{"formula": "YPd4Al8", "sg": "I4/mmm, tetragonal", "xc": "r2SCAN+rVV10", "magnetization M [μ_B/atom]": 0.00}
{"formula": "Sn5O6", "sg": "P2_1/c, monoclinic", "xc": "r2SCAN+rVV10", "magnetization M [μ_B/atom]": 0.00}
{"formula": "FeNiSb4", "sg": "P2/m, monoclinic", "xc": "r2SCAN", "magnetization M [μ_B/atom]": 0.00}
{"formula": "K3TmV2O8", "sg": "P-3m1", "xc": "r2SCAN+rVV10", "remark": "4f moments left out", "magnetization M [μ_B/atom]": 0.00}
{"formula": "Sc2OsZn", "sg": "P4/mmm, tetragonal", "xc": "r2SCAN+rVV10", "magnetization M [μ_B/atom]": 0.00}
{"formula": "RbCu3S2", "sg": "P-3m1, trigonal", "xc": "r2SCAN+rVV10", "magnetization M [μ_B/atom]": 0.00}
{"formula": "SrH(OH)", "sg": "P2_1/m, monoclinic", "xc": "HSE06", "magnetization M [μ_B/atom]": 0.00}
{"formula": "Co2ZnSi", "sg": "P4/mmm, tetragonal", "xc": "PBEsol", "magnetization M [μ_B/atom]": 0.00}
{"formula": "TiTaO4", "sg": "I4_1md, tetragonal", "xc": "r2SCAN", "magnetization M [μ_B/atom]": 0.00}
{"formula": "Rb2SnO2", "sg": "P-1", "xc": "r2SCAN+rVV10", "magnetization M [μ_B/atom]": 0.00}
{"formula": "Zn7Sb2O12", "sg": "C2/c, monoclinic", "xc": "r2SCAN", "magnetization M [μ_B/atom]": 0.00}
{"formula": "ordered Sb2Te1.5Se1.5", "sg": "R3m, rhombohedral", "xc": "r2SCAN+rVV10", "magnetization M [μ_B/atom]": 0.00}
{"formula": "ordered MgTe0.25Se0.75", "sg": "P-43m, cubic", "xc": "r2SCAN+rVV10", "magnetization M [μ_B/atom]": 0.00}
{"formula": "Ti2Ni3Ir3", "sg": "Pmmm, orthorhombic", "xc": "r2SCAN+rVV10", "magnetization M [μ_B/atom]": 0.11}
{"formula": "PbZr2O2", "sg": "I4/mmm, tetragonal", "xc": "r2SCAN", "remark": "the magnetic order is undecided", "magnetization M [μ_B/atom]": 0.00}
{"formula": "ScPt5Ge", "sg": "P4/mmm, tetragonal", "xc": "r2SCAN", "magnetization M [μ_B/atom]": 0.00}
{"formula": "Nb2PdSn", "sg": "Fm-3m, cubic", "xc": "r2SCAN", "magnetization M [μ_B/atom]": 0.00}
{"formula": "BiCoO3", "sg": "Pnma", "xc": "r2SCAN+rVV10", "magnetization M [μ_B/atom]": 0.00}
{"formula": "sodium triniobate", "sg": "P2_1/c, monoclinic", "xc": "r2SCAN", "magnetization M [μ_B/atom]": 0.00}
{"formula": "CaCoOS", "sg": "P6_3mc, hexagonal", "xc": "r2SCAN+rVV10", "magnetization M [μ_B/atom]": 0.00}
{"formula": "Cu2CoO3", "sg": "Pmmn, orthorhombic", "xc": "r2SCAN+U", "magnetization M [μ_B/atom]": 0.00}
{"formula": "Mn3Ni2RhP3", "sg": "Amm2, orthorhombic", "xc": "r2SCAN", "magnetization M [μ_B/atom]": 0.00}
{"formula": "beta′-AgCd", "xc": "r2SCAN", "magnetization M [μ_B/atom]": 0.00}
{"formula": "Ti3Co5B2", "sg": "P4/mbm, tetragonal", "xc": "r2SCAN", "magnetization M [μ_B/atom]": 0.00}